Calculated properties

PBEsol on HSE06 geometries gives a defect pair of zinc substituting for gallium and an arsenic vacancy defect (ZnGa–VAs) in zinc-blende GaAs (charge +1, spin 1/2, about Cs symmetry, nucleus: As with 4 Ga at 2.45 to 2.46 Å, 6.19 Å from the atom with the most spin) (remark: this charge is never the stable one; the sign means little, as η is near 1) a ⁷⁵As nuclear quadrupole coupling constant of -5.21 MHz.